Calculated properties

strontium sulfide (SrS2) (Immm)
functional: PBEsol+D3(BJ)
volume: 24.5 Å³ per atom

Sr2LaCu intermetallic (P4mm)
functional: LDA
density of states within about 0.2 eV of the Fermi level: 1.302 states/eV per atom